compound & symmetry & system & functional & strain-induced change in total energy [meV/atom] & axial stress under uniaxial loading (tensile positive) [GPa] \\
\hline
α-arsenic telluride & C2/m, no. 12 & uniaxial [001] strain of -4.5% & LDA & 7.617 & -1.886 \\